{"compound": "LiO (lithium oxide)", "space_group": "Pnma", "system": "(001)-oriented surface, 6.2 Å film", "method": "SevenNet-l3i5 (machine-learned potential)", "surface formation energy [J/m2]": 0.60}
{"compound": "Ti₂AlN (titanium aluminum nitride)", "space_group": "R3m", "system": "neutral V_{Ti} defect (site 1 of 2), 28-atom cell, from the pure elements", "method": "HSE06", "remark": "doubtful: it includes the strain energy of another functional's geometry", "E_f [eV]": 3.68}
{"compound": "Ca₂RhNiGe₂ (calcium rhodium nickel germanide)", "space_group": "P4̄m2", "system": "Pt_{Rh} defect, 1 in 4", "method": "HSE03", "D(E) averaged from about 0.4 eV below to about 0.4 eV above E_F [states/eV per atom]": 0.646}
{"compound": "Ca₂SnS₄ (calcium tin sulfide)", "space_group": "Ama2", "system": "neutral Sᵢ defect, 28-atom cell, from the pure elements", "method": "PET-OMat-S (machine-learned potential)", "E_f [eV]": 0.70}
{"compound": "KCsSeF₆", "space_group": "P312", "system": "neutral Liᵢ defect, 27-atom cell", "method": "LDA", "net spin magnetization integrated over the cell [Bohr magnetons]": 1, "maximum atom-resolved spin moment [Bohr magnetons]": 0.160}
{"compound": "Ca4Cu3Zn", "space_group": "Pmm2", "method": "r²SCAN", "length of lattice vector a [Å]": 4.236, "lattice parameter b [Å]": 4.245, "unit-cell parameter c [Å]": 10.80}
{"compound": "NiTi₂O₅ (nickel titanium oxide)", "space_group": "Cmcm", "system": "(001)-oriented surface, 4.9 Å film", "method": "HSE06", "mean distance to the closest neighbouring atom [Å]": 1.802, "geometric slab thickness excluding atomic radii [Å]": 4.006, "closest atom–atom distance [Å]": 1.659}
{"compound": "TaMo2CrN2", "space_group": "P4mm", "system": "C substituting for N (next to 4 Cr, 1 Mo and 1 Ta), 1 in 8", "method": "r2SCAN+rVV10", "D(E) averaged from about 0.4 eV below to about 0.4 eV above E_F [states/eV per atom]": 0.372, "spin polarization near E_F [%]": 6.23, "net spin magnetization integrated over the cell [Bohr magnetons]": 7.774, "maximum atom-resolved spin moment [Bohr magnetons]": 2.273}
{"compound": "Pd₂Ni intermetallic", "space_group": "I4/mmm", "system": "(100)-oriented surface, 6.8 Å film", "method": "HSE06", "D(E) averaged from about 0.2 eV below to about 0.2 eV above E_F [states/eV per atom]": 0.320, "spin polarization near E_F [%]": -32.90, "maximum atom-resolved spin moment [Bohr magnetons]": 1.494}
{"compound": "IrCo3Si2", "space_group": "Pmc21", "system": "neutral Si-on-Ir antisite, 24-atom cell, from the pure elements", "method": "r2SCAN+rVV10", "remark": "doubtful: it includes the strain energy of another functional's geometry", "E_f [eV]": 1.20}
{"compound": "CrPt₅ intermetallic", "space_group": "Cmmm", "method": "PBEsol", "longitudinal sound speed in the polycrystalline material [km s⁻¹]": 4.526, "transverse sound velocity v_t of the polycrystalline aggregate [km s⁻¹]": 2.253, "Debye temperature (elastic) [K]": 308.0}
{"compound": "GdAg₂ intermetallic", "space_group": "I4/mmm", "method": "v2-sregTM", "magnetization M [μB/atom]": 2.41}
{"compound": "YbAl2", "space_group": "Fd-3m", "system": "Si substituting for Al, 1 in 16", "method": "PBEsol", "ΔE_sub [eV]": -0.22}
{"compound": "SmSeO₃Cl", "space_group": "Pnma", "method": "PBEsol", "remark": "doubtful: the gap is so narrow that the bands may be crossed or inverted", "theoretical E_gap [eV]": 0.11}
{"compound": "IrCuGeS₄", "space_group": "Imma", "system": "Si_{Ge} defect, 1 in 4", "method": "r²SCAN", "ΔE_sub [eV]": -0.86}
{"compound": "PtPd₄Ni₄ intermetallic", "space_group": "I4/mmm", "system": "neutral Oᵢ defect, 27-atom cell", "method": "r2SCAN+rVV10", "D(E) averaged from about 0.4 eV below to about 0.4 eV above E_F [states/eV per atom]": 0.856, "spin polarization near E_F [%]": -65.54, "net spin magnetization integrated over the cell [Bohr magnetons]": 16.98, "maximum atom-resolved spin moment [Bohr magnetons]": 1.099}
{"compound": "WSi2C3", "space_group": "Imm2", "system": "(010) surface, 19.1 Å film", "method": "HSE06", "work function [eV]": 5.37}
{"compound": "Ce₂Ni₂Sn intermetallic", "space_group": "Immm", "system": "(010)-oriented surface, 8.6 Å film", "method": "PBEsol", "D(E) averaged from about 0.2 eV below to about 0.2 eV above E_F [states/eV per atom]": 2.096, "spin polarization near E_F [%]": 38.41, "maximum atom-resolved spin moment [Bohr magnetons]": 0.548}
{"compound": "cotunnite HfO₂", "system": "As_{O} defect (3-fold site), 1 in 16", "method": "PBEsol", "remark": "doubtful", "theoretical widest gap in the density of states around E_F [eV]": 0.915, "experiment": "undoped HfO2 (phase not stated): band gap 5.5 eV (bulk)"}
{"compound": "BeHgS₂ (beryllium mercury sulfide)", "space_group": "Pmn2₁", "system": "(010)-oriented surface, 15.3 Å film", "method": "TM", "remark": "doubtful: it includes the strain energy of another functional's geometry", "surface formation energy [J/m2]": 0.35}
{"compound": "Sn₄Sb₂TeSe", "space_group": "Fmm2", "method": "PBEsol", "D(E) averaged from about 0.4 eV below to about 0.4 eV above E_F [states/eV per atom]": 0.446}
{"compound": "TiW₂SiC₄", "space_group": "P3m1", "method": "optPBE-vdW", "D(E) averaged from about 0.2 eV below to about 0.2 eV above E_F [states/eV per atom]": 0.484}
{"compound": "Sr₂Pd intermetallic", "space_group": "I4/mcm", "system": "(100)-oriented surface, 11.1 Å film", "method": "HSE06", "remark": "doubtful: it includes the strain energy of another functional's geometry", "surface formation energy [J/m2]": 0.29}
{"compound": "Ca₂AlBiO₆ (calcium aluminum bismuth oxide)", "space_group": "P2₁/c", "method": "PBEsol", "remark": "without LO-TO splitting", "highest Γ-point phonon frequency [cm⁻¹]": 679}
{"compound": "MgSnSb₂ (magnesium tin antimonide)", "space_group": "I4̄2d", "system": "(110)-oriented surface, 6.9 Å film", "method": "HSE06", "theoretical E_gap [eV]": 0.65}
{"compound": "MgCdZn₆Se₈ (magnesium cadmium zinc selenide)", "space_group": "P4̄m2", "method": "r²SCAN", "length of lattice vector a [Å]": 8.143, "unit-cell parameter c [Å]": 5.758}
{"compound": "TiZr₂GeO₈", "space_group": "C222", "system": "Hf_{Ti} defect, 1 in 4", "method": "HSE06", "remark": "doubtful: it includes the strain energy of another functional's geometry", "ΔE_sub [eV]": -1.24}
{"compound": "Ti6Sn2O", "space_group": "Fm-3m", "system": "(111) surface, 19.1 Å film", "method": "BEEF-vdW", "work function [eV]": 4.40}
{"compound": "Bi2Te3-type In₂Te₃", "space_group": "R3̄m", "system": "Nb_{In} defect, 1 in 14", "method": "LDA", "remark": "doubtful: it includes the strain energy of another functional's geometry", "ΔE_sub [eV]": 0.23}
{"compound": "Zn₂MgS₂Se", "space_group": "Imm2", "method": "PBEsol", "m_e* [m₀]": 0.17}
{"compound": "Mo₂PtC (molybdenum platinum carbide)", "space_group": "P3̄m1", "method": "HSE12s", "theoretical E_gap [eV]": 0.00}
{"compound": "Co2ZrGe2", "space_group": "Fmmm", "method": "SCAN", "D(E) averaged from about 0.4 eV below to about 0.4 eV above E_F [states/eV per atom]": 0.567}